Simulation summary

HSE06 run on Ga4Al4N5As3 in Cm finished: DOS within ~0.4 eV of EF = 0.035 states/eV per atom
PBEsol run on Ca5RhPd4 in P4/mmm finished: E_f = -0.53 eV per atom
vdW-DF3-opt2 run on tantalum bismuth oxide (TaBi6O12) in R-3 (remark: doubtful: a reported test of magnetic order or of stability may not show what is said of it) finished: DOS within ~0.4 eV of EF = 0.427 states/eV per atom
HSE06 run on RhPdAs in P-62m, (10-10) surface, 5.6 Å film (remark: doubtful: it includes the strain energy of another functional's geometry) finished: surface formation energy = 1.52 J/m2
r²SCAN+SOC run on Mg-Pt-Au compound Mg2Pt5Au in Pbam, neutral Au vacancy, cell size N_atoms = 32 finished: DOS within ~0.4 eV of EF = 0.707 states/eV per atom
PBEsol run on Ba3RuN3 in P63/m, neutral N interstitial, 28-atom cell, from the pure elements finished: defect formation enthalpy ΔHf = -0.20 eV
r2SCAN run on Ti-Au-Al compound TiAuAl in I4mm, (110) slab, 8.3 Å thick layer finished: E_vac − EF = 4.38 eV
r²SCAN+D3(BJ) run on Zr-Cu compound Zr8Cu in I4/mmm, (001) slab, 4.2 Å thick layer finished: surface formation energy = 1.63 J/m2
r²SCAN+SOC run on La2CuSbS5 in Ima2, P substituting for Sb, 1 in 4 (remark: doubtful: it includes the strain energy of another functional's geometry) finished: substitution energy = 0.34 eV
PET-MAD-S 1.6 (machine-learned potential) run on potassium palladium hydride (K2PdH6) in Fm-3m finished: bulk modulus K = 18 GPa
r2SCAN run on scandium indium sulfide (ScIn3S6) in P2_1/m, (010) slab, 5.7 Å thick layer finished: valence band maximum below the vacuum level = 6.53 eV
vdW-DF3-opt1 run on Ba-Pt compound BaPt3 in R-3m finished: DOS within ~0.2 eV of EF = 0.529 states/eV per atom